DFT results

| Crystal | Case | Theory | Remark | Energy relative to the preferred form with site symmetry 1 [eV] | Average first-shell distance around molybdenum [Å] | Shortest Mo nearest-neighbor distance [Å] | Maximum nearest-neighbour distance of Mo [Å] | off-site displacement of the molybdenum atom [Å] | Total spin moment per impurity [Bohr magnetons] |
|---|---|---|---|---|---|---|---|---|---|
| Mo-doped MgZnO₂ (Pmc2₁) with 3.12% of the Zn sites replaced by Mo (6.6×10²⁰ cm⁻³) | ordered alloy, periodic array of neutral dopants, at the undoped r2SCAN lattice, second-lowest competing form, site symmetry m | r2SCAN | not checked against measurements | 0.27 | 2.119 | 2.009 | 2.208 | 0.29 | 3.87 |